At the r²SCAN level, the a-HfSiO₄/Hf₃Ni interface (remark: a learned potential made the glass) shows a work function of the separated electrode of 3.46 eV and a work of separation W_sep without relaxation of 3.19 J/m2. At the r²SCAN+rVV10 with HSE06 band edges level, FeP₂(101)/tetragonal BaTiO₃(100) shows a valence-band offset (film minus the substrate) of 1.98 eV and a conduction-band offset (film minus the substrate) of 0.311 eV. According to r²SCAN+rVV10, Fm-3m LaS(100) on Pa-3 PtP2(100) (remark: this method failed a lab check: work of separation) has a work of separation of 2.54 J/m2. At the r²SCAN+rVV10 level, Pm-3m TiTc(110) on F-43m InAs(110), fit 3 shows a shortest distance across the interface of 2.41 Å and an interface dipole barrier of 0.422 eV.